r²SCAN+rVV10 run on C6H20Br2N2O2 in P-1 finished: average Bader charge of C = 0.24 e, average Bader charge of H = 0.24 e, average Bader charge of O = -1.24 e, average Bader charge of N = -1.11 e, average Bader charge of Br = -0.74 e
r²SCAN run on La2AuZn3 in Pmm2, no. 25 finished: average Bader charge of La = 1.45 e, average Bader charge of Au = -1.31 e, average Bader charge of Zn = -0.53 e
r²SCAN run on AgInSe2 in R-3m, no. 166 finished: average Bader charge of Ag = 0.44 e, average Bader charge of In = 1.21 e, average Bader charge of Se = -0.83 e
r²SCAN run on Sc6IrPd5 in Cmmm finished: average Bader charge of Sc = 1.61 e, average Bader charge of Ir = -2.12 e, average Bader charge of Pd = -1.50 e
r²SCAN run on Pd4AgAu4 in I4/mmm, no. 139 finished: average Bader charge of Pd = 0.03 e, average Bader charge of Ag = 0.28 e, average Bader charge of Au = -0.10 e
r²SCAN run on SrRhGeSi2 in I4mm, no. 107 finished: average Bader charge of Sr = 1.36 e, average Bader charge of Rh = -1.33 e, average Bader charge of Ge = -0.50 e, average Bader charge of Si = 0.24 e
r²SCAN run on KFeVS3 in P2_1/m, no. 11 finished: average Bader charge of K = 0.83 e, average Bader charge of Fe = 0.91 e, average Bader charge of V = 1.48 e, average Bader charge of S = -1.07 e
r²SCAN run on CaMg7Ag5 in Imm2, no. 44 finished: average Bader charge of Ca = 1.36 e, average Bader charge of Mg = 1.21 e, average Bader charge of Ag = -1.97 e
r²SCAN run on rhombohedral KNbO3 finished: average Bader charge of K = 0.84 e, average Bader charge of Nb = 2.85 e, average Bader charge of O = -1.23 e
r²SCAN run on Ca6IrAu2 in P21/c finished: average Bader charge of Ca = 1.17 e, average Bader charge of Ir = -2.53 e, average Bader charge of Au = -2.25 e
r²SCAN run on Ca2Cu3Ga6 in P-62m, no. 189 finished: average Bader charge of Ca = 1.41 e, average Bader charge of Cu = -0.61 e, average Bader charge of Ga = -0.16 e
r²SCAN run on Rb3NaCa2F9 in P-3m1, no. 164 finished: average Bader charge of Rb = 0.91 e, average Bader charge of Na = 0.90 e, average Bader charge of Ca = 1.65 e, average Bader charge of F = -0.77 e
r²SCAN run on BaRh2Zn in R3m, no. 160 finished: average Bader charge of Ba = 1.26 e, average Bader charge of Rh = -0.67 e, average Bader charge of Zn = 0.07 e
r²SCAN run on Y2ScCu3 in P4/mmm finished: average Bader charge of Y = 1.49 e, average Bader charge of Sc = 1.49 e, average Bader charge of Cu = -1.49 e
r²SCAN+rVV10 run on CuTeSe2 in Cm, no. 8 finished: average Bader charge of Cu = 0.46 e, average Bader charge of Te = 0.47 e, average Bader charge of Se = -0.47 e
r²SCAN run on SrMg6In2 in P4/mmm, no. 123 finished: average Bader charge of Sr = 1.37 e, average Bader charge of Mg = 0.51 e, average Bader charge of In = -2.22 e
r²SCAN run on BaNi2P4 in Fddd finished: average Bader charge of Ba = 1.34 e, average Bader charge of Ni = 0.08 e, average Bader charge of P = -0.37 e
r²SCAN run on InIrO4 in I41md finished: average Bader charge of In = 2.02 e, average Bader charge of Ir = 2.07 e, average Bader charge of O = -1.02 e
r²SCAN run on Ta6NiRh in Pm-3, no. 200 finished: average Bader charge of Ta = 0.49 e, average Bader charge of Ni = -1.12 e, average Bader charge of Rh = -1.82 e
r²SCAN+U run on CaMnO2Cl in C2/m finished: average Bader charge of Ca = 1.61 e, average Bader charge of Mn = 1.78 e, average Bader charge of O = -1.28 e, average Bader charge of Cl = -0.83 e
r²SCAN run on Na3U2PuS6 in C2/m, no. 12 finished: average Bader charge of Na = 0.87 e, average Bader charge of U = 1.95 e, average Bader charge of Pu = 1.71 e, average Bader charge of S = -1.37 e
r²SCAN run on Zr2NbRu3 in Cmmm, no. 65 finished: average Bader charge of Zr = 1.54 e, average Bader charge of Nb = 1.11 e, average Bader charge of Ru = -1.40 e
r²SCAN run on Y2Ir5InSi2 in P4/mbm, no. 127 finished: average Bader charge of Y = 1.81 e, average Bader charge of Ir = -1.33 e, average Bader charge of In = 0.67 e, average Bader charge of Si = 1.19 e
r²SCAN run on LiAuSe in Fddd, no. 70 finished: average Bader charge of Li = 0.90 e, average Bader charge of Au = -0.08 e, average Bader charge of Se = -0.82 e
r²SCAN run on Ni5Zn6 in Immm, no. 71 finished: average Bader charge of Ni = -0.27 e, average Bader charge of Zn = 0.23 e
r²SCAN run on Mg4GaSn2 in I4/mmm, no. 139 finished: average Bader charge of Mg = 1.49 e, average Bader charge of Ga = -1.58 e, average Bader charge of Sn = -2.18 e
r²SCAN run on CaCoSn3 in I4mm, no. 107 finished: average Bader charge of Ca = 1.40 e, average Bader charge of Co = -0.61 e, average Bader charge of Sn = -0.26 e
r²SCAN run on SrInAl in C2/m, no. 12 finished: average Bader charge of Sr = 1.30 e, average Bader charge of In = -1.03 e, average Bader charge of Al = -0.27 e
r²SCAN run on LaAl4 in Imma finished: average Bader charge of La = 1.13 e, average Bader charge of Al = -0.28 e
r²SCAN+U+rVV10 run on MnC2O4·2H2O in C2/c, no. 15 finished: average Bader charge of Mn = 1.60 e, average Bader charge of H = 0.64 e, average Bader charge of C = 1.75 e, average Bader charge of O = -1.27 e
r²SCAN run on Co5Ni4 in I4/mmm, no. 139 finished: average Bader charge of Co = 0.11 e, average Bader charge of Ni = -0.13 e
r²SCAN run on Zr3VCo8 in R3m, no. 160 finished: average Bader charge of Zr = 1.44 e, average Bader charge of V = 0.78 e, average Bader charge of Co = -0.64 e